1. methylated a-SiO₂ slab modeling SiOCH, bearing 2.8 Si-CH₃ groups and 1.4 OH groups per nm², reaction [C2H3O2]* + RuCp2 → C5H5* + [C2H3O2]Ru(C5H5) (RuCp2 = bis(cyclopentadienyl)ruthenium) at a full inhibitor layer of acetic acid (bound by AcOH + OH* → C2H3O2* + H2O; 0.7 per nm²), 1.45 nm² surface unit cell: ωB97M-V//r2SCAN+rVV10 (remark: not checked against measurements; one patch of a glass that a learned potential made; the slab may have a lower form) reaction energy including product desorption, relative to the separated reactants 2.85 eV
2. *AlCl₂ → *AlCl + *Cl on Al₃Ta(110) (Al-terminated): optB88-vdW//rev-vdW-DF2 (remark: this method puts whole depositions too far uphill) energy of reaction with all species adsorbed separately 0.49 eV
3. splitting of surface-bound Ta(CH₃)₃Cl₂ into surface-bound Ta(CH₃)₂Cl₂ and CH₃ on the nitrogen-terminated (101̄1) face of the epsilon phase of TaN: rev-vdW-DF2 (remark: this method puts whole depositions too far uphill) energy of reaction with all species adsorbed separately -1.11 eV
4. reaction Ti(N(CH3)2)(Cp)* → Ti(Cp)* + N(CH3)2* on Si-terminated C54-TiSi2(111): optB88-vdW//rev-vdW-DF2 (remark: this method puts whole depositions too far uphill) energy of reaction with all species adsorbed separately -0.40 eV